Sc2Y2As2BiSb (Pm) by HSE06 => energy of mixing from ScYAsSb and ScYAsBi in the R3m structure 1.196 meV/atom
Sc4Y4As4BiSb3 (R3m) by r2SCAN => energy of mixing from ScYAsSb and ScYAsBi in the R3m structure 0.848 meV/atom